[rev-vdW-DF2] reaction Ru(cyclo[CH2CHCHCHCHCH])* → Ru* + cyclo[CH2CHCHCHCHCH]* on Ru(0001) precovered with 3.9 CO per nm², supercell area of 1.02 nm² (remark: DFT didn't follow the whole path): Ru–C distance in the transition state, breaking bond = 2.19 Å, transition-state imaginary-mode wavenumber with immobile slab atoms, sign dropped = 52 cm-1, net Bader charge on the adsorbate in the activated complex = -0.24 e, zero-point energy correction to the forward activation energy = -0.11 eV
[harmonic transition-state theory on rev-vdW-DF2] surface reaction SiI₃_ads → SiI₂_ads + I_ads on C54-type TiSi₂(131) terminated by both Si and Ti atoms (axis convention a < b < c) (remark: this method missed its lab check on barriers): log10 of the forward rate constant in s⁻¹ at 200 °C = 12.1, log10 of the forward rate constant in s⁻¹ at 300 °C = 12.2, log10 of the forward rate constant in s⁻¹ at 400 °C = 12.2, base-10 logarithm of the per-site reverse rate constant in s⁻¹ at 300 °C and unit coverages = 9.1
[GGA-PBEsol] amorphous InGaZnO4 with 6.9 OH per nm², band of the O-H stretch of OH bonded to Ga (one mode per cell) at the reacting site after the step O-H* + O-AlMe2* → (O)2AlMe* + CH4 (earlier: AlMe3 monomer binds at O-H and loses Me as CH4), 1.2 nm² cell (remark: not checked against measurements; one small patch, and a learned potential made the glass; another conformer than in r2SCAN+rVV10; the product may have lower forms): integrated IR absorption intensity per cell, polarised along the surface normal = 11 km/mol
[r2SCAN-D4//ωB97X-D3(BJ)] intermediate of the gas-phase reaction Ru(cyclo[CHCHCHCHN])(EtCp) + Si(NH2)4 → Ru(cyclo[CHCHCHCHN])(NH2) + Si(NH2)3(cyclo[C(CH2CH3)CHCHCHCH]), singlet, with both the old and the new bonds; second reactant: a molecular model of an amino group; surface modeled: silicon nitride (remark: not checked against measurements): enthalpy minus the summed enthalpies of the isolated reactants, all at 298 K = 186.0 kJ mol⁻¹
[transition-state theory with Eckart tunneling on r2SCAN-D4//ωB97X-D3(BJ)] gas-phase abstraction TaH3Cp2 + CH3 → TaH2Cp2 + CH4 (remark: not checked against measurements; strong spin-orbit coupling is left out): base-10 logarithm of the limiting high-pressure rate constant k_∞ in cm³ molecule⁻¹ s⁻¹ at 100 °C = -13.1, base-10 logarithm of the limiting high-pressure rate constant k_∞ in cm³ molecule⁻¹ s⁻¹ at 200 °C = -13.0, base-10 logarithm of the limiting high-pressure rate constant k_∞ in cm³ molecule⁻¹ s⁻¹ at 300 °C = -12.9, base-10 logarithm of the limiting high-pressure rate constant k_∞ in cm³ molecule⁻¹ s⁻¹ at 400 °C = -12.8
[HSE06 hybrid DFT] Ge, copper on a lattice site, at the measured lattice, charge -1, spin 1, about C3v symmetry, nucleus: Ge with 4 Ge at 2.45 Å, 6.2 Å from the atom with the most spin, mean of 3 alike (remark: the ground state is unsure; probably depends on the cell's size; sensitive to the k-mesh; the isotropic part lacks core polarization): isotropic ⁷³Ge hyperfine constant = -1.76 MHz, anisotropic ⁷³Ge hyperfine coupling constant b (A∥ = a + 2b) = -0.63 MHz
[HSE06 on r2SCAN+rVV10 geometries] cation-codoped polar orthorhombic ZrO₂ containing La (6.25% of cation sites) and Nb (6.25% of cation sites), (001)-oriented film at 0% biaxial strain, single Zr₂₈La₂Nb₂O₆₄ special quasirandom structure, lowest unconstrained polarization-switching path found for 32 formula units: calculated band gap (at the transition state) = 4.8 eV
[r2SCAN+rVV10] bare GaN(101̄0) surface, reaction B(C2H5)3(g) → B(C2H5)2* + C2H5* (dissociative adsorption; B(C2H5)2 goes to the N atom and C2H5 to the Ga atom) at two top atoms that face each other across a trough (bare Ga and bare N), 1.32 nm² supercell (remark: not checked against measurements): E_ads before reaction (negative = bound) = -1.65 eV, reaction energy from separated reactants to product = -1.88 eV